With r²SCAN+rVV10 with HSE06 band edges, we obtain for monoclinic As₂Te₃(100) covered by cubic LaMg(100) (remark: this method failed a lab check: a barrier's change between two metals on one substrate) a Schottky barrier height for electrons of 0.15 eV and a Schottky barrier height for holes of 0.51 eV.
Calculations on 4H-SiC with an a-Be₀.₈La₀.₂O₀.₆₇N₀.₂₉ overlayer with r²SCAN (remark: a learned potential made the glass) yield a ρ (insulator) of 3.949 g/cm³ and an ε_inf (insulator) of 3.769.